{"compound": "NbNaRb2O4", "space_group": "No. 121", "method": "HSE06", "ΔHf [eV/atom]": -2.15}
{"compound": "NiSiP2", "space_group": "No. 115", "method": "LDA", "Debye temperature from elastic constants [K]": 442.6}
{"compound": "zinc-blende SiGe", "space_group": "F-43m", "system": "at 6 GPa", "method": "GLLB-SC", "calculated E_gap [eV]": 0.80, "expt.": "Si0.5Ge0.5 (alloy, amorphous): optical gap = 1.43 eV (film, hydrogenated a-Si,Ge:H, about 50 at.% Ge, magnetron sputtered, Tauc plot)"}
{"compound": "alpha-As2Te3", "space_group": "C2/m", "system": "-4.5% uniaxial strain along [001], other dimensions held", "method": "HSE06+D3(BJ)", "calculated Eg (direct) [eV]": 0.692, "energy difference ΔE with respect to the unstrained lattice [meV per atom]": 11.15, "σ (uniaxial, tension positive) [GPa]": -3.074, "expt.": "unstrained As2Te3 (C2/m): band gap = 1.0 eV (298 K)"}
{"compound": "Rh10RuFe", "space_group": "No. 12", "method": "r2SCAN", "remark": "not the ground state", "average distance d_avg from Ru to the 12 nearest atoms [Å]": 2.669, "average distance d_avg from Fe to the 12 nearest atoms [Å]": 2.670}
{"compound": "Hf2NbAs", "space_group": "P4/mmm", "method": "PET-OMat-S (machine-learned potential)", "ΔHf [eV/atom]": -0.45}
{"compound": "MgSeF", "space_group": "No. 12", "method": "HSE06", "ΔHf [eV/atom]": -2.11}
{"compound": "Al5PSb4", "space_group": "No. 82", "method": "r2SCAN", "remark": "doubtful", "effective mass of electrons [m₀]": 0.35}
{"compound": "CdNaCs2F6", "space_group": "No. 225", "method": "r2SCAN", "remark": "without LO-TO splitting", "highest Γ-point phonon frequency [cm-1]": 396}
{"compound": "Sc2SiSe", "space_group": "No. 166", "method": "MACE-MPA-0 (machine-learned potential)", "volume [Å³/atom]": 20.5}
{"compound": "LiI2", "space_group": "No. 2", "method": "AM05", "calculated Eg (direct) [eV]": 1.589}
{"compound": "LaAgCu4", "space_group": "F-43m", "method": "r2SCAN", "ρ(300 K) [μΩ·cm]": 27.6}
{"compound": "In2Cu2MgS5", "space_group": "No. 8", "system": "+4.5% biaxial strain in the (010) plane", "method": "PBEsol", "remark": "without LO-TO splitting", "highest Γ-point phonon frequency [cm-1]": 340}
{"compound": "Ni7Ge", "space_group": "No. 225", "system": "+3.6% biaxial strain in the (001) plane", "method": "MS1", "magnetization M [Bohr magnetons per atom]": 0.49}
{"compound": "AuTa", "space_group": "No. 129", "system": "-1.2% uniaxial strain along [100]", "method": "r2SCAN", "lattice constant c [Å]": 8.555, "density [g/cm3]": 17.91, "mean NN distance [Å]": 2.842, "distance from gold to the closest atom in its first coordination shell [Å]": 2.842, "longest Au–X distance (X = first-shell neighbor) [Å]": 3.004, "mean transverse strain ε_trans [%]": 0.367}
{"compound": "PbThCs2S4", "space_group": "No. 10", "method": "DD-r²SCANH", "calculated E_gap [eV]": 3.10}
{"compound": "AcCsSeTe", "space_group": "No. 160", "system": "-1.6% uniaxial strain along [0001]", "method": "r²SCAN+D3(BJ)-ATM", "volume [Å³/atom]": 41.7}
{"compound": "In7PAs6", "space_group": "No. 160", "system": "at 6 GPa", "method": "PBEsol", "volume [Å³/atom]": 25.5}
{"compound": "Ru3As7P5", "space_group": "No. 1", "system": "+1% uniaxial strain along [010]", "method": "r2SCAN", "longest P–X distance (X = first-shell neighbor) [Å]": 2.455, "mean transverse strain ε_trans [%]": -0.250}
{"compound": "MgSc2O4", "space_group": "No. 160", "method": "r2SCAN", "reciprocal of the direction-averaged inverse hole effective mass [m₀]": 1.059}
{"compound": "Mn2FeIn", "space_group": "F-43m", "method": "HSE06", "remark": "not the ground state; doubtful", "incompressibility [GPa]": 76}
{"compound": "Zn3MgS2Te2", "space_group": "No. 38", "method": "PBEsol+D3(BJ)", "ΔHf [eV/atom]": -0.66}
{"compound": "Co3KCs2Se6", "space_group": "No. 12", "system": "-1.2% biaxial strain in the (100) plane", "method": "PBEsol", "energy difference ΔE with respect to the unstrained lattice [meV per atom]": 1.831, "average in-plane normal stress (+ tensile, − compressive) [GPa]": -1.123}
{"compound": "Cs2CuCl", "space_group": "Cmcm", "method": "PBEsol", "remark": "without LO-TO splitting", "highest Γ-point phonon frequency [cm-1]": 222}